{"compound": "aluminum and fluorine co-doped monoclinic Hf0.5Zr0.5O2 (P21/c) with cation-site and anion-site dopant fractions of 12.5% and 6.25% respectively", "system": "fully relaxed, single Hf14Zr14Al4O60F4 SQS", "method": "r2SCAN", "remark": "not checked against measurements", "mean high-frequency relative permittivity": 4.41}
{"compound": "atomic Cl adsorbed on Si-terminated tetragonal MoSi2(112) precovered with 3.2 Cl per nm²", "system": "supercell area of 1.24 nm²", "method": "rev-vdW-DF2", "Bader charge on the adsorbate (net) [e]": -0.72, "ΔWF on adsorption [eV]": 0.18, "upper end of the adsorbate's harmonic vibrational spectrum [cm-1]": 325}
{"compound": "the reaction CHCHCHCCHC* + O* → CCHCHCCHC* + OH* on Rh(111)", "method": "rev-vdW-DF2", "remark": "not checked against measurements", "reaction energy E_rxn, non-interacting separate adsorbates [eV]": 0.02}
{"compound": "monoclinic zirconium(IV) oxide", "system": "substitutional mercury impurity at the zirconium site (Hg_Zr), spin magnetic moments of 1 and 0 μB in charge states +1 and 0, respectively, metastable in charge state +1", "method": "r2SCAN + one-dimensional multiphonon theory with HSE06 coupling", "remark": "the host also self-traps holes; from an extrapolated curve; such values missed their lab check badly, and real capture can be far faster", "direct multiphonon-emission cross section for valence-band hole capture at 300 K, q = 0 [cm²]": 2.8e-15}